{"compound": "Zr3SiC2", "space_group": "P63/mmc", "method": "r²SCAN", "magnetic moment [Bohr magnetons per atom]": 0.00}
{"compound": "Ta6W", "space_group": "Cmmm", "method": "r²SCAN", "shear modulus μ [GPa]": 59, "elastic modulus [GPa]": 162}
{"compound": "Lu2AsTe(20-21)", "space_group": "P63/mmc", "method": "r2SCAN+rVV10", "surface energy [J m-2]": 1.17}
{"compound": "PrNiZnAl3", "space_group": "P-6m2", "method": "r²SCAN", "remark": "4f moments left out", "magnetic moment [Bohr magnetons per atom]": 0.00}
{"compound": "Pt2ZnGa2Ge (platinum zinc gallium germanide)", "space_group": "Pnma", "method": "r²SCAN", "magnetic moment [Bohr magnetons per atom]": 0.00}
{"compound": "AlSi3C3N", "space_group": "Pmn21", "method": "HSE", "computed smallest direct band-gap energy E_g,dir [eV]": 2.35, "mass per unit volume [g/cm3]": 3.24}
{"compound": "Y2NbN3 (yttrium niobium nitride)", "space_group": "P63/mmc", "method": "r²SCAN", "magnetic moment [Bohr magnetons per atom]": 0.00}
{"compound": "SiB4Se4(001)", "space_group": "I-4", "method": "r²SCAN", "surface energy [J m-2]": 0.80}
{"compound": "4H-GaN", "space_group": "P63mc", "method": "r²SCAN", "heat of formation [eV/atom]": -0.63}
{"compound": "Li-Cu compound Li4Cu3", "space_group": "P6/mmm", "system": "spin-orbit: if heavy", "method": "anisotropic Eliashberg theory in r2SCAN", "anisotropic Eliashberg Tc with the r2SCAN functional (incl. SOC correction, if any) [K]": 0.2}
{"compound": "BeIn2S4 (beryllium indium sulfide)", "space_group": "Fd-3m", "system": "wavelength: 355, thickness: 2000, diameter: 50, bias: 3, gap: HSE06, bands: semilocal", "method": "a photodiode's simulation (drift-diffusion, with HSE06's gap and AMSET on r2SCAN's bands)", "photodetector bandwidth [GHz]": 3.97, "quantum efficiency at a wavelength of 355 nm [%]": 100, "bandwidth × quantum efficiency [GHz]": 3.95, "photocurrent density at saturation [A/cm²]": 394.5}
{"compound": "Gd2O3", "space_group": "C2/m", "lab value": "Gd2O3 (Ia-3): density = 7.41 g/cm³ (288 to 298 K)", "method": "r²SCAN", "mass per unit volume [g/cm3]": 8.38, "ΔE vs. competing phases [meV atom⁻¹]": 32, "atomisation energy per atom [eV/atom]": 7.00}